Calculated properties

| compound | symmetry | case | functional | remark | result |
|---|---|---|---|---|---|
| Ti2TaNbO8 (titanium tantalum niobium oxide) | Immm | (001) slab, 10.1 Å thick layer | PBEsol | - | surface energy 0.61 J m-2 |
| LiAgGa2S4 | I-4 | - | HSE06 | - | modulus of rigidity (Hill average) 23.91 GPa; Young's modulus (Voigt–Reuss–Hill average) 62.63 GPa; elastic stiffness constant C11 76.72 GPa; elastic stiffness constant C12 40.88 GPa; elastic stiffness constant C13 46.65 GPa; elastic stiffness constant C33 72.36 GPa |
| FeCo2NiB4 (iron cobalt nickel boride) | Pm | B-site C (C_B) (site 3 of 4), 1 of 16 replaced | BLYP | doubtful: it includes the strain energy of another functional's geometry | substitution energy E_sub 1.99 eV |
| Sc6Ag5Sn intermetallic | - | slab cut parallel to the (001) plane, around 7 Å thick, {110} surface in the parent cubic setting | WC | - | theoretical band gap 0.00 eV |
| ScSb5Se6Te3 | Cm | 2D form, 1L nanosheet | HSE06+D3 | - | cleavage energy 0.26 J m-2 |
| LaPd6In intermetallic | P4/mmm | neutral Pd monovacancy (V_Pd) (next to 2 In, 2 La and 8 Pd), 32 atoms/cell | r2SCAN | - | theoretical electronic gap between occupied and empty levels 0.000 eV |
| In2Ga2SSe3 | Pm | - | PET-OMat-S+D3(BJ) (machine-learned potential) | - | lowest optical phonon frequency at Γ (imaginary shown as negative) 45.78 1/cm |
| Ru5Sn7 intermetallic | I4mm | Sn-site Bi (Bi_Sn) (site 3 of 3), dopant: Bi, 14.3% | LAK | doubtful: the average over energy may be far from the value at the Fermi level itself, and can even change the other way | density of states within about 0.4 eV of the Fermi energy 0.619 states/eV per atom |